Calculated properties

At the PBEsol on r2SCAN+rVV10 geometries level, a shorted capacitor of wurtzite Al0.67Sc0.33N (0001) between Pt(111) electrodes (8 cation planes thick, ordered alloy with zigzag chains of the rarer cation, fcc Pt strained to fit the film, abrupt single-domain model, with 1 N removed and 1 O added for each outermost cation at its top interface, polarized away from the top interface) (remark: not checked against measurements; includes any change in the interface's reconstruction) shows an energy change from the stoichiometric interface, relative to N2 and O2 at 0 K, uncorrected of -2.99 eV per N replaced.